Simulation summary

crystal  symmetry  case  functional  remark  result
the reaction C2H4* + O* → CH2CH* + OH* on Rh(100)  -  -  RPBE//rev-vdW-DF2  -  activation barrier from the separately adsorbed reactants 1.14 eV
germanium-I  -  substitutional magnesium atom, at the measured lattice, charge -1, spin 1/2, about Cs symmetry, nucleus: Mg with 4 Ge at 2.51 to 2.57 Å, part of the defect, 2.57 Å from the atom with the most spin  DD-PBE0 on HSE06 geometries  not fully relaxed; probably depends on the cell's size; sensitive to the k-mesh  quadrupole coupling eQVzz/h of ²⁵Mg 3.92 MHz; net spin on the atom (in its Voronoi cell) 0.055 electrons
clean Si₀.₅Ge₀.₅(100) with the p(2×2) buckled-dimer reconstruction  -  one impact of a neutral 5 eV H atom, incident along the normal, aimed at a point 0.1 Å from the highest Si atom, on a line that passes 0.10 Å from Si 0.9 Å below the top and 1.97 Å from Ge 3.1 Å below the top, slab at 0 K, at the moment of the greatest force on the projectile  r2SCAN+rVV10 on r2SCAN geometries  not checked against measurements; one trajectory, not a mean  potential energy (relative to the slab at rest and the projectile far away) 4.69 eV
HF₂⁻-mediated Ti–O bond cleavage in the Ti(OSiH₃)₂(OH)-OSiH₃ cluster model of titanium silicate in aqueous solution  -  3 further explicit waters, etchant at 1 mol/L, a path on which the metal first binds the new group  ωB97M-V/C-PCM//B3LYP-D4  this method missed its lab check; rough, as its top isn't a saddle; the metal has fewer neighbors than in many solids, so may react far more easily than its film; the metal may hold too few waters; ωB97M-V's barriers on metals are below measured ones; forms with a further bridge, which can be much lower, were left out  Gibbs energy barrier at 25 °C (largest rise from the reactants or any minimum reached first) 47.2 kJ/mol; log10 of the Eyring rate per bond in s⁻¹ (25 °C, 1 mol/L of etchant) 4.5
amorphous HfO2 with 6.7 OH per nm²  -  Br atom (in Br3Si; bonded to Si; one of 3 alike) of reacted SiBr4 (split into Br3Si (on O) and Br (on Hf)), coverage 0.84 per nm²  r2SCAN on r2SCAN+rVV10 geometries  one small patch, and a learned potential made the glass; other products may be lower  Bader charge of Br (ground state) -0.67 e; Bader charge of Br (with the core hole, counting its charge) 0.07 e; adsorbate's gain of Bader electrons with the core hole (which overstates the charge transfer) 0.14; range of the initial-state Br 3d5/2 shifts over the like atoms (highest less lowest) 0.17 eV
Si₂N₂O on (001) silicon  -  Si atom (bonded to 2 N at 1.74 to 1.76 Å and 2 Si at 2.29 to 2.43 Å; 1.0 Å from the defect's centre; 2.6 Å into the amorphous Si2N2O from the interface) at an N vacancy (charge -1; 3.2 Å into the amorphous Si2N2O from the interface) in a stack  r2SCAN ΔSCF on HSE06 geometries  atoms' shifts narrowly missed their lab check; one small model of the interface; the frozen core made Si's shifts 12% too large in test molecules  core-level Si 2p binding-energy shift (relative to the same atom without the defect) -1.43 eV
cubic BN (F-43m) with Ge on 1.56% of the N sites (1.3×10²¹ cm⁻³)  -  periodic array of neutral dopants, at the undoped r2SCAN lattice, site symmetry 3m, no spin-orbit coupling  LAK on r2SCAN geometries  not checked against measurements; another form is close in energy, and other methods may prefer it  band velocity relative to the undoped band's (corrected for the array's band folding, valence band, at the level that one hole per dopant would reach) 0.84; spectral weight kept by the unfolded band (valence band, at the level that one hole per dopant would reach) 83 %; share of the band on Ge (valence band, at the level that one hole per dopant would reach) 1.1 %; share of the band on the replaced atom before doping (valence band, at the level that one hole per dopant would reach) 1.3 %
In-Ga-Zn oxide (amorphous, 1:4:1 metal atomic ratio)  -  O atom (bonded to 3 Ga; 3.46 Å from the defect) at interstitial H (charge -1; as a hydroxyl; nearest metals Ga at 2.4 Å, Ga at 2.4 Å, Ga at 2.5 Å, In at 2.6 Å and Ga at 2.8 Å)  HSE06 on r2SCAN geometries  such values missed their lab check; a learned potential made the glass; metals trap two of the electrons, and in HSE06 such forms are almost never as stable as charge +1; includes a lasting rearrangement of the glass  quadrupole coupling C_Q of ¹⁷O 6.45 MHz
amorphous oxide of Ga and Zn in the atomic ratio 2:1  -  Ga atom (bonded to 4 O; 3.08 Å from the defect) at interstitial H (charge -1; as H on metal; nearest metals Ga at 1.7 Å, Zn at 1.8 Å, Ga at 2.2 Å, Zn at 3.0 Å and Ga at 3.1 Å)  LAK on r2SCAN geometries  such values missed their lab check; a learned potential made the glass; usually not the lowest form at this charge  quadrupole coupling C_Q of ⁷¹Ga 21.0 MHz
amorphous oxide of Ga and Zn in the atomic ratio 1:5  -  Zn atom (bonded to 5 O; 3.90 Å from the defect) at an O vacancy (charge 0; the missing O was bonded to 2 Ga and 1 Zn; nearest metals Ga at 1.5 Å, Ga at 1.5 Å, Zn at 2.1 Å, Zn at 3.0 Å and Zn at 3.4 Å)  LAK on r2SCAN geometries  such values missed their lab check; a learned potential made the glass; the sign means little, as η is near 1  quadrupole coupling C_Q of ⁶⁷Zn -18.3 MHz
α-cristobalite SiO2(101) with 4.9 single silanols per nm²  -  reaction O-WF5* + Me2NNH2 → O-WF4(NHNMe2)* + HF (co-reactant's ligand exchange; following O-H* + WF6 → O-WF5* + HF; the grafted W is bonded to one O of the surface), 1.63 nm² cell  r2SCAN+rVV10  -  zero-point correction to the activation barrier (from the adsorbed state) -0.16 eV; zero-point correction to the transition-state energy (relative to the separated reactants) -0.13 eV; zero-point correction to the adsorption energy before reaction 0.03 eV; zero-point correction to the reaction energy (from the separated reactants to the separated products) -0.13 eV
pristine GaP(110)  -  reaction As(CH3)3(g) → As(CH3)2* + CH3* (dissociative adsorption; As(CH3)2 goes to the P atom and CH3 to the Ga atom) at two bonded surface atoms (bare Ga and bare P), 1.25 nm² cell  r2SCAN+rVV10  its k-points omit Γ, so the gap may be too wide  highest occupied level of the slab (before the step, relative to vacuum) -5.79 eV; lowest unoccupied level of the slab (before the step, relative to vacuum) -3.92 eV
β-Si3N4(10-10) with 4.5 NH2 and 4.5 NH per nm²  -  surface N atom (bonded to 3 H and Si; donating 2 H bonds to N, donating an H bond to O; level with the adsorbate-free surface's top heavy atom) beside reacted acetylacetone (enol) (split into C5H7O2 (with no bond to the surface) and H (on N)), coverage 0.76 per nm²  HSE06 ΔSCF on r2SCAN+rVV10 geometries  its lab check passed, but had no case like this; other products may be lower  core-level N 1s binding energy (from the vacuum level of the adsorbate-free surface, calibrated to one measured line) 404.30 eV; core-level N 1s binding-energy shift (relative to the substrate's own line) 2.90 eV
gas-phase ion-pair formation e⁻ + MgCp(iPr) → Mg(iPr)⁺ + Cp⁻ + e⁻  -  -  ωB97M-V//ωB97X-D3(BJ)  not checked against measurements  thermochemical threshold energy at 0 K 8.08 eV
wurtzite GaN  P63mc  As on N's site next to interstitial H, charge 0, spin 1/2, about Cs symmetry, nucleus: H with 1 N at 1.06 Å and 1 Ga at 1.82 Å, part of the defect, 1.82 Å from the atom with the most spin  HSE06  this charge is never the stable one  principal ¹H hyperfine value (smallest in size) 30.2 MHz; principal ¹H hyperfine value (middle in size) -87.9 MHz; principal ¹H hyperfine value (largest in size) -88.1 MHz
Br-doped ferromagnetic Ni(100) (one Ni site substituted, 5.2 Å below the surface)  -  -  r2SCAN+rVV10 on rescaled rev-vdW-DF2 geometries  the same calculation in rev-vdW-DF2 missed its lab check on pure metals  substitution energy (Br taken from gaseous HBr minus ½ H2, Ni returned to ferromagnetic solid Ni) 3.12 eV